Within DFT (LDA), Al$_3$Fe$_5$ in Cmmm is found to have a magnetic moment of 0.39 μB/atom. Within sX-LDA, PdSiS3 in C2/m is found to have a calculated band gap of 2.00 eV. Within HSEsol, a substitutional Ni impurity at the Co site (next to 6 Fe and 2 Mn) in Co$_6$Fe$_5$Mn in C2/m (substitution level 1/12) is found to have a density of states within about 0.4 eV of the Fermi level of 0.140 states/eV per atom, a spin polarisation near the Fermi level of 71.12 %, a net spin moment of the cell of 58.9 μB and a largest spin moment on one atom of 3.668 μB. A substitutional Sc impurity at the Nb site (3-fold site) in Ba$_5$Nb$_4$O$_{15}$ in P$\bar{3}$m1 (substitution level 1/4) was studied in r2SCAN+SOC, where its net spin moment of the cell equals 1.997 μB, its largest spin moment on one atom equals 0.555 μB and its largest orbital moment on one atom, in size equals 0.002 μB.